HSE06 on r2SCAN geometries predicts that an excess Tl atom in non-crystalline Al₂O₃ (charge +1, Fermi level at mid-gap, mean over cells' lowest sites) (remark: not checked against measurements; a learned potential made the glass; the glass settled further in some cells) has a solution energy referenced to the isolated Tl atom of -1.04 eV.
DD-r2SCAN gives a Te(O) center in c-In₂O₃ (net spin 1 μB at charge +3 and 0 μB at charge +2, in a metastable form at charge +2) (remark: it has rearranged away from the named sites; one charge is never the lowest (negative U)) a (3+/2+) defect level above the top of the valence band of 2.15 eV and a (3+/2+) defect level below the bottom of the conduction band of 1.37 eV.